Calculated properties

We ran rev-vdW-DF2 on the reaction Rh(acac)(CO)* → Rh(acac)* + CO* on Rh(211) (acac: acetylacetonate) and found that its Rh-C bond length in the transition state (breaking bond) is 2.21 Å, its absolute value of the transition-state imaginary frequency, frozen slab is 65 1/cm, its net QTAIM charge on the adsorbate in the transition state is -0.44 e and its ZPE difference between transition state and initial state is -0.01 eV.